DFT results

## Sr2Ca2Sb2S (I4/mmm), +4.5% shear strain between [001] and [110]
DFT (r2SCAN) results
m_e*: 0.28 m_e